Simulation summary

At the derived from a search for surface states (r2SCAN+rVV10) level, LaNdSe₃ (Pnma, orthorhombic) (remark: 4f levels left out) shows a surface band gap as a percentage of the bulk gap at the semi-local level of 100 %.
According to r2SCAN+rVV10, a (320) slab of HfN₂Zn (Pna2₁, orthorhombic) (remark: may be polar) has a surface energy per unit area of 2.18 J m-2.
At the r2SCAN with independent particles and HSE06's gap level, GeHf₃O₈ (I4̄2m, tetragonal) (gap: HSE06, wavelength: 589, thickness: 500) shows a polarization-dependent absorption edge shift of 0.07 eV, a linear absorption coefficient at a wavelength of 589 nm of 0.00 per μm, a maximum theoretical power conversion efficiency (PCE) of a solar absorber layer 500 nm thick of 0.0 %, an independent-particle electronic dielectric constant of 4.19 and an Abbe number of 51.5.
According to DFT (PBEsol), zinc-blende HgTe has a theoretical density of 7.90 g cm⁻³, a decomposition energy (negative if stable) of -145 meV atom⁻¹ and a DOS(E_F) of 0.01 per eV per atom. In the lab, HgTe (F-43m) shows a density of 8.09 g/cm³ (coloradoite, given as specific gravity of mineral).
According to r2SCAN meta-GGA, Fe3Rh (P4/mmm) has a theoretical density of 8.93 g cm⁻³, a decomposition energy (negative if stable) of -13 meV atom⁻¹, a cohesive energy E_c of 5.02 eV per atom and a DOS(E_F) of 0.32 per eV per atom.
At the r2SCAN+rVV10 level, a (112̄0) slab of Hg₂SeTe (R3m, rhombohedral) shows a surface energy per unit area of 0.25 J m-2.
According to B3LYP, CrO₃₂Sn₁₅ (Fmmm, orthorhombic) has a V/N of 12.2 A^3/atom.
At the DFT-LDA level, a (112̄1) slab of CaGa₅ (P6/mmm, hexagonal) shows a surface energy per unit area of 0.60 J m-2.
According to r2SCAN meta-GGA, a Cu interstitial defect in AlFe₅Si₄ (P4/mmm, tetragonal) has a volume occupied by a single inserted Cu atom of 24.1 Å^3 and a ΔM_tot of the cell on adding one Cu atom of 0.68 μ_B.
According to r2SCAN meta-GGA, an O interstitial defect in C₅HfZr₄ (I4/mmm, tetragonal) has a ΔM_tot of the cell on adding one O atom of 0.00 μ_B.
At the r2SCAN meta-GGA level, O₁₂Ru₂Y₅ (C2/m, monoclinic) shows a V/N of 13.1 A^3/atom.
According to the study of adsorption in HSE06 (starting from r2SCAN's structures), the (010) surface of Cu2ZnSiS4 (Pc) has an O adsorption energy (HSE06) of 2.00 eV, a S adsorption energy (HSE06) of 1.06 eV and a HSE06 adsorption energy difference ΔE_O* − ΔE_S* of 0.94 eV.
According to HSE06 (on a learned potential's structures, which DFT didn't relax again where its forces were small, with any size correction from that potential's own relaxations, and in HSE06's lattice), CaMnGeO4 (Pnma) (remark: here with no correction for the supercell's size) has a lowest barrier to long-range interstitial Cu migration with the HSE06 hybrid functional of 1.235 eV.
According to r2SCAN meta-GGA, O₄SiZn₂ (Pbca, orthorhombic) has a formation energy per atom of -2.22 eV per atom. Measurements on O4SiZn2 (R-3) find a formation enthalpy of -1636.7 kJ/mol (298 K).
At the r2SCAN+U, at the ground state's structure level, Al₂B₈Ba₄Cl₃NaO₁₈ (P4₂nm, tetragonal) shows a predicted Ce³⁺ 5d level position below the host CBM of 1.81 eV.
At the r2SCAN meta-GGA level, Be₁₅MoS₁₆ (I4̄2m, tetragonal) shows a theoretical density of 2.57 g cm⁻³, a decomposition energy (negative if stable) of 114 meV atom⁻¹ and a cohesive energy E_c of 4.50 eV per atom.